{"compound": "hydroxylated monoclinic HfO2(-111), with 2.3 terminal OH and 2.3 bridging OH per nm²", "system": "surface Hf atom (bonded to 6 O, and to O of the adsorbate; 1.6 Å below the adsorbate-free surface's top heavy atom) beside intact adsorbed SiMe3(OEt), coverage 0.76 per nm²", "method": "r²SCAN+rVV10", "minimum bond distance r_min(Hf–O) [Å]": 2.07, "maximum bond distance r_max(Hf–O) [Å]": 2.22, "length of the Hf-O bond to the adsorbed species [Å]": 2.40}